Simulation summary

| formula | symmetry | theory | net magnetization [μB/atom] |
|---|---|---|---|
| Cs2RbAl2AsSe3 | P2_1/m | r2SCAN+rVV10 | 0.00 |